First-principles data

We ran r²SCAN+rVV10 on K$_{2}$TeSe$_{2}$ in Cmc2$_{1}$, no. 36 and found that its V/N is 31 Å³ per atom.

We ran r2SCAN on AgCuGeF$_{6}$ in P$\bar{3}$1c, no. 163 and found that its V/N is 14 Å³ per atom.